Calculated properties

crystal & space group & system & theory & remark & result & experimental value \\
\hline
LiNbO3-type ZnSnO3 & R3c & - & r2SCAN+rVV10 & - & D_calc 6.91 g/cm3; energy above the convex hull of competing phases 22 meV per atom; cohesive energy of the solid 4.56 eV per atom & - \\
Ag₂W₂O₇ & P1̄, triclinic & - & DD-r2SCANH with spin-orbit coupling & - & DD-r2SCANH minimum direct gap minus fundamental gap 0.08 eV & - \\
Y₆Zn₂₃ & Fm3̄m, cubic & - & r²SCAN & - & D_calc 6.82 g/cm3; energy above the convex hull of competing phases 19 meV per atom; cohesive energy of the solid 2.38 eV per atom; DOS at the Fermi level 0.31 per eV per atom & - \\
Sc3Ti2N4 & C2/m & - & r²SCAN & - & volume 11.9 A^3/atom & - \\
GeSiTe₃ & P3̄1m, trigonal & - & HSE06 & - & ΔH_f -0.07 eV per atom & - \\
ZnWB₄C₁₆N₁₆ & P3̄m1, trigonal & - & HSE06 & - & calculated E_g 0.42 eV & - \\
CuAl₇Ti₈N₁₆ & P1̄, triclinic & - & r²SCAN & - & bulk modulus B_0 269 GPa & - \\
Hg₃TeS₂(010) surface & Imm2, orthorhombic & - & r²SCAN & on the HgS side of (010), next to Hg and S & r2SCAN activation energy for H₂ dissociation from the gas phase 0.872 eV; ΔE‡_diss(H₂*, r²SCAN) 0.95 eV; r2SCAN transition-state energy for H₂ dissociation 0.87 eV; r2SCAN dissociative adsorption energy of H₂ (adjacent fragments) 0.21 eV & - \\
NbFeAl & Cmcm, orthorhombic & - & r²SCAN & - & ΔH_f -0.30 eV per atom & - \\
CrHf3S8 & R-3m & - & r2SCAN+rVV10 & the magnetic order is undecided & maximum on-site magnetic moment 2.63 μB; saturation magnetisation μ_0M_s 0.00 T; absolute DOS spin polarization at E_F 0.00 %; energy by which FM order is favored over the best competing order -1 meV per magnetic atom & - \\
B2 MgAg & - & - & r²SCAN & - & elastic shear modulus 32 GPa; Young modulus 84 GPa & - \\
L12 Ag3Au & Pm-3m & - & r²SCAN & - & ΔH_f -0.06 eV per atom & - \\
geikielite (MgTiO3) & R-3 & (10-14) surface & r²SCAN & - & adsorption energy of atomic hydrogen on a surface anion 0.58 eV & - \\
Ta₂Mo(102) surface & I4/mmm, tetragonal & - & r2SCAN+rVV10 & - & work function 4.44 eV & - \\
norbergite-type Fe₃BO₆ & - & - & r2SCAN+U & - & ΔH_f -1.95 eV per atom & - \\
CePt₂In₆Sn(001) surface & I4/mmm, tetragonal & - & RPBE & - & surface energy 0.65 J/m^2 & - \\
PdPt₄(110) surface & Immm, orthorhombic & - & RPBE & - & DFT (RPBE) adsorption energy for H* -0.43 eV; DFT (RPBE) adsorption energy for S* -1.564 eV; ΔE_H* − ΔE_S* (RPBE) 1.13 eV & - \\
MgMnZr₂O₆(101̄1) surface & R3, rhombohedral & - & r2SCAN+U & with the H2O split & adsorption energy for H₂O bound to a cationic metal or metalloid centre -2.17 eV & - \\
Ba₁₆CeHf₇O₃₂ & P4/mmm, tetragonal & - & PBE0 & - & calculated E_g 5.47 eV & - \\
Co3Al3Si & R-3m & - & r²SCAN & - & signed spin polarisation of the current (majority +, minority −) 28 %; minimum plasma frequency over all directions 5.37 eV; ω_p (maximum over directions) 5.49 eV; ρλ product 10.7 10⁻¹⁶ Ω m²; resistivity × electron MFP, best axis 10.6 10⁻¹⁶ Ω m²; ρλ along the worst axis 10.8 10⁻¹⁶ Ω m² & - \\
MnCoP2 & Pmn21 & - & r²SCAN & - & ΔH_f -0.52 eV per atom & - \\
MgTi₃O & Cmcm, orthorhombic & - & r²SCAN & - & elongation of the Wulff polyhedron 1.04; Wulff shape flatness 1.048; percentage of total facet area from the dominant form in the equilibrium morphology 22 %; ⟨γ⟩_Wulff 1.69 J/m^2; energy of formation of a 5 nm nanocrystal -0.873 eV per atom; Wulff crystal sphericity 0.95 & - \\
Sm₃BiO₆ & R3̄, rhombohedral & - & HSE06 & 4f levels left out & calculated lowest direct bandgap 3.86 eV; calculated electronic band gap E_g with SOC included 3.50 eV & - \\
In3AsSe3 & Cm & neutral Se vacancy & r2SCAN+rVV10 & - & vacancy-induced change in total magnetic moment 0.00 μB & - \\
TaP & I4₁md, tetragonal & - & r²SCAN & - & magnetization M 0.00 μB/atom & - \\
Mg₂SiSe₄ & Pnma, orthorhombic & - & HSE06 & - & calculated lowest direct bandgap 3.06 eV & - \\
Ca3N2 & Ia-3 & no spin & r²SCAN & - & D_calc 2.66 g/cm3; cohesive energy of the solid 4.13 eV per atom & Ca3N2 (cubic, Ia-3): density = 2.63 g/cm³ (X-ray) \\
AgZn₂GaSe₄ & I4̄2m, tetragonal & - & r2SCAN+rVV10 & - & magnetization M 0.00 μB/atom & - \\
MgZn₂₆O₂₇ & F4̄3m, cubic & - & HSE06 & - & D_calc 5.56 g/cm3; energy above the convex hull of competing phases 15 meV per atom & - \\
Fe₂AlO₆ & P321, trigonal & - & r²SCAN & the magnetic order is undecided & magnetization M 0.11 μB/atom & - \\
PrCuGe₂ & Cmcm, orthorhombic & - & r2SCAN+rVV10 & - & D_calc 7.52 g/cm3; energy above the convex hull of competing phases -3 meV per atom; DOS at the Fermi level 0.21 per eV per atom & - \\
CsGaP & C2/m & (20-1) surface & r2SCAN+rVV10 & - & work function 1.74 eV & - \\